DFT results

r2SCAN shifted to the HSE06 gap gives half-Heusler HfPdSn (space group F-43m) an α_direct at λ = 589 nm of 47 per μm and an ideal PCE at 0.5 μm absorber thickness (direct transitions only) of 5.3 %.
r2SCAN+rVV10 shifted to the HSE06 gap predicts that Rb2HgTe (space group Fm-3m) has an α_direct at λ = 589 nm of 0.00 per μm and an ideal PCE at 0.5 μm absorber thickness (direct transitions only) of 8.3 %.
r2SCAN+rVV10 shifted to the HSE06 gap predicts that Cs2CdSnI6 (space group Fm-3m) has an α_direct at λ = 589 nm of 21 per μm and an ideal PCE at 0.5 μm absorber thickness (direct transitions only) of 10.4 %.
r2SCAN shifted to the HSE06 gap predicts that sulvanite-type Cu3TaSe4 has an α_direct at λ = 589 nm of 0.00 per μm and an ideal PCE at 0.5 μm absorber thickness (direct transitions only) of 3.3 %.
r2SCAN shifted to the HSE06 gap predicts that TaMnRuGe (space group F-43m) has an α_direct at λ = 589 nm of 7.0 per μm and an ideal PCE at 0.5 μm absorber thickness (direct transitions only) of 6.9 %.
r2SCAN+rVV10 shifted to the HSE06 gap gives Hg3BeTe4 (space group P-43m) an α_direct at λ = 589 nm of 12 per μm and an ideal PCE at 0.5 μm absorber thickness (direct transitions only) of 28.9 %.
r2SCAN shifted to the HSE06 gap predicts that LiGdAuAl (space group F-43m) has an α_direct at λ = 589 nm of 70 per μm and an ideal PCE at 0.5 μm absorber thickness (direct transitions only) of 8.6 %.
r2SCAN+U+rVV10 shifted to the HSE06 gap gives Cs2HgMnCl6 (space group Fm-3m) an α_direct at λ = 589 nm of 0.13 per μm and an ideal PCE at 0.5 μm absorber thickness (direct transitions only) of 6.5 %.
r2SCAN+rVV10 shifted to the HSE06 gap gives Ag3VSe4 (space group P-43m) an α_direct at λ = 589 nm of 3.8 per μm and an ideal PCE at 0.5 μm absorber thickness (direct transitions only) of 16.0 %.
r2SCAN+U shifted to the HSE06 gap gives Sr2CoHfO6 (space group Fm-3m) an α_direct at λ = 589 nm of 0.00 per μm and an ideal PCE at 0.5 μm absorber thickness (direct transitions only) of 7.5 %.
r2SCAN shifted to the HSE06 gap gives CuCr4VSe8 (space group F-43m) an α_direct at λ = 589 nm of 21 per μm and an ideal PCE at 0.5 μm absorber thickness (direct transitions only) of 21.3 %.
r2SCAN shifted to the HSE06 gap + spin-orbit coupling predicts that Cs2HfAt6 (space group Fm-3m) has an α_direct at λ = 589 nm of 5.3 per μm and an ideal PCE at 0.5 μm absorber thickness (direct transitions only) of 23.7 %.
r2SCAN+rVV10 shifted to the HSE06 gap gives KUS3 (space group Pm-3m) an α_direct at λ = 589 nm of 29 per μm and an ideal PCE at 0.5 μm absorber thickness (direct transitions only) of 30.4 %.
r2SCAN+rVV10 shifted to the HSE06 gap predicts that Rb2PaUS6 (space group Fm-3m) has an α_direct at λ = 589 nm of 18 per μm and an ideal PCE at 0.5 μm absorber thickness (direct transitions only) of 29.1 %.
r2SCAN+rVV10 shifted to the HSE06 gap gives KNa2Sb (space group Fm-3m) an α_direct at λ = 589 nm of 4.9 per μm and an ideal PCE at 0.5 μm absorber thickness (direct transitions only) of 29.7 %.
r2SCAN shifted to the HSE06 gap gives GdRhTe (space group F-43m) an α_direct at λ = 589 nm of 22 per μm and an ideal PCE at 0.5 μm absorber thickness (direct transitions only) of 20.4 %.
r2SCAN shifted to the HSE06 gap predicts that MgCo2S4 (space group Fd-3m) has an α_direct at λ = 589 nm of 0.00 per μm and an ideal PCE at 0.5 μm absorber thickness (direct transitions only) of 6.9 %.
r2SCAN+U+rVV10 shifted to the HSE06 gap gives Cs2InTiCl6 (space group Immm) an α_direct at λ = 589 nm of 0.00 per μm and an ideal PCE at 0.5 μm absorber thickness (direct transitions only) of 9.6 %.
r2SCAN shifted to the HSE06 gap + spin-orbit coupling predicts that TaCu3Po4 (space group P-43m) has an α_direct at λ = 589 nm of 15 per μm and an ideal PCE at 0.5 μm absorber thickness (direct transitions only) of 16.6 %.
r2SCAN shifted to the HSE06 gap gives half-Heusler ZrRhSb an α_direct at λ = 589 nm of 0.00 per μm and an ideal PCE at 0.5 μm absorber thickness (direct transitions only) of 7.0 %.
r2SCAN shifted to the HSE06 gap gives cubic perovskite PbTiO3 an α_direct at λ = 589 nm of 0.00 per μm and an ideal PCE at 0.5 μm absorber thickness (direct transitions only) of 2.0 %.
r2SCAN+U shifted to the HSE06 gap predicts that Ba2ScMoO6 (space group P4_2/mnm) has an α_direct at λ = 589 nm of 7.8 per μm and an ideal PCE at 0.5 μm absorber thickness (direct transitions only) of 10.9 %.
r2SCAN shifted to the HSE06 gap + spin-orbit coupling gives KHgTlSe (space group F-43m) an α_direct at λ = 589 nm of 30 per μm and an ideal PCE at 0.5 μm absorber thickness (direct transitions only) of 32.4 %.
r2SCAN shifted to the HSE06 gap predicts that Na8GeP4 (space group Fd-3m) has an α_direct at λ = 589 nm of 5.7 per μm and an ideal PCE at 0.5 μm absorber thickness (direct transitions only) of 28.7 %.